First-principles data

Crystal  System  Theory  Remark  Result
SiO2(101) surface (α-cristobalite) bearing 4.9 OH/nm² as single silanols  reaction O-H* + Hf(NEt2)4 → O-Hf(NEt2)3* + HNEt2 (first ligand exchange), in-plane supercell area 1.63 nm²  HSE06-D3(BJ)//r²SCAN+rVV10  not checked against measurements; includes a rearrangement after desorption; other bonds change too  desorption energy of the gaseous product -0.55 eV
Cl/Si(001)-(2×1) surface  reaction AsH3(g) + Cl* → AsH2* + HCl(g) (exchange with a surface group; the two bonds swap partners) at a surface Si atom, A_cell = 2.36 nm²  rev-vdW-DF2//r²SCAN+rVV10  not checked against measurements; includes a rearrangement after desorption  desorption energy of the gas-phase product -0.17 eV
hydroxyl-terminated monoclinic-phase HfO2(001) carrying 7.6 bridging OH groups per nm²  etch step *Hf + *OH + HF(g) → *Hf-F + H2O(g) (HF turning OH into H2O), 1.06 nm² slab cell  RPBE//r²SCAN+rVV10  not checked against measurements; a better way to the gas may need less  product desorption energy -0.02 eV
β-Si3N4(0001) surface with 6.0 NH2/nm² and 6.0 NH/nm²  reaction N-Ti(NMe2)3* + NH3 → N-Ti(NH2)(NMe2)2* + HNMe2 (co-reactant's ligand exchange; following N-H* + Ti(NMe2)4 → N-Ti(NMe2)3* + HNMe2; the grafted Ti is bonded to one NH of the surface), in-plane supercell area 1.50 nm²  rev-vdW-DF2//r²SCAN+rVV10  not checked against measurements; includes a rearrangement after desorption  desorption energy of the gaseous product -0.26 eV